HfSe2Te2Ti (space group Cm, monoclinic), free-standing 2D crystal, 2-layer by HSE06+D3(BJ) => calculated band gap 0.00 eV
Au3In2Pd (space group C2/m, monoclinic), (100)-oriented surface, 12.0 Å thin film by HSE06 hybrid DFT => calculated band gap 0.00 eV
ClCuI (space group P-1, triclinic) by HISS => calculated band gap 0.00 eV
Cu6InSn (space group P-6m2, hexagonal) by HISS => calculated band gap 0.00 eV
YFePdSi2 (space group I-4m2), (100) surface, 5.9 Å film by HISS => calculated band gap 0.00 eV
Cl6KTc (space group R-3m, rhombohedral) by SOGGA => calculated band gap 0.00 eV
Mg2RhAu (space group P4/mmm), (110) surface, 13.7 Å film by HSE06 hybrid DFT => calculated band gap 0.00 eV
AsNbP2Ta2 (space group Amm2, orthorhombic) by r²SCAN+D3(BJ)-ATM+SOC => calculated band gap 0.00 eV
AuFeSb4 (space group P2/m, monoclinic), (110)-oriented surface, 9.4 Å thin film by r2SCAN meta-GGA => calculated band gap 0.00 eV
CoGeNb (space group P63mc, hexagonal), (11-20)-oriented surface, 4.0 Å thin film by DFT (PBEsol) => calculated band gap 0.00 eV
Pd4Rh (space group R-3m, rhombohedral) by HSE06 hybrid DFT => calculated band gap 0.00 eV
SiTaV (space group Pnma, orthorhombic), (001)-oriented surface, 7.8 Å thin film by DFT (PBEsol) => calculated band gap 0.00 eV
Cr2NbSe6 (space group C2/m, monoclinic), free-standing 2D crystal, 2-layer by HISS => calculated band gap 0.00 eV
As2Ga5N3 (space group C2, monoclinic) by PBE0 => calculated band gap 2.16 eV
Al3Co3Hf2Ru3Zr (space group Imm2, orthorhombic) by HISS => calculated band gap 0.90 eV
CaCrF5 (space group C2/c, monoclinic) by GW (G₀W₀@HSE06) => calculated band gap 7.41 eV